Simulation summary

Task: estimate the PBEsol ΔSCF on r2SCAN+rVV10 geometries result for a Ru atom (in C8H10ORu; bonded to 7 C, and to 3 Ru of the surface) of reacted RuCpEt(CO)2 (split into C8H10ORu (on Ru) and CO (on Ru)) on clean Ru(0001) (coverage 0.99 per nm²) (remark: its lab check passed, but had no case like this; other products may be lower; less sure for a transition metal in a compound).
Answer: binding energy of the Ru 3d5/2 photoemission line (zero at the Fermi level, calibrated using one measured line) 280.28 eV and EB(Ru 3d5/2) − EB(substrate Ru 3d5/2) 0.29 eV

Task: estimate the RPBE ΔSCF on r2SCAN+rVV10 geometries result for a surface Ru atom (bonded to 6 Al and 4 Ru, and to 2 C of the adsorbate; 0.2 Å above the adsorbate-free surface's top heavy atom; one of 2 alike) beside reacted Mo(CO)6 (split into C5MoO5 (on Al and Ru) and CO (on Al and Ru)) on clean RuAl(110) (coverage 1.00 per nm²) (remark: its lab check passed, but had no case like this; its calibration, in a metal, may not carry over; other products may be lower).
Answer: binding energy of the Ru 3d5/2 photoemission line (zero at the Fermi level, calibrated using one measured line) 279.13 eV